At the PET-MAD-S 1.6 (machine-learned potential) level, HfK2H6 [P-62m, #189] shows a bulk elastic modulus of 41 GPa.

At the LAK level, TiV2C [Cmcm] shows an electronic density of states near the Fermi level (within about 0.2 eV) of 0.617 states/eV per atom.

At the EAM (force field) level, Pb3Al [Pm-3m, #221] shows a polycrystalline transverse sound velocity of 1.178 km s⁻¹ and a Debye characteristic temperature from elastic data of 131.4 K.

At the r2SCAN meta-GGA level, RuCu [I41/amd] shows a volume of 12.6 Å^3/atom.